DFT results

[PBEsol] tetragonal CdHgSe4Zn2 [No. 82]: electron band mass = 0.04 m_e
[N12] (001)-oriented orthorhombic FeNb8 surface [No. 69], 6.8 Å film: density of states within about 0.2 eV of the Fermi energy = 1.272 states/eV per atom, spin polarization near the Fermi level = 6.28 %, maximum local spin moment = 1.313 μ_B